Calculated properties

amorphous InGaZnO4 of low density (5.53 g/cm³), O atom (neighbours Ga at 1.84 Å (which has 4 O), In at 2.06 Å (5 O), In at 2.15 Å (4 O); 3.1 Å from the defect) at an O vacancy (charge +1; the missing O was bonded to 2 In and 1 Ga; nearest metals In at 2.0 Å, In at 2.2 Å, Ga at 2.8 Å, Zn at 3.8 Å and Zn at 4.0 Å); r²SCAN (remark: not checked against measurements; a learned potential made the glass; this form is never the stable one in HSE06); isotropic ¹⁷O hyperfine coupling: -70.2 MHz; principal ¹⁷O hyperfine value (smallest in size): -57.2 MHz; principal ¹⁷O hyperfine value (middle in size): -57.2 MHz; principal ¹⁷O hyperfine value (largest in size): -96.1 MHz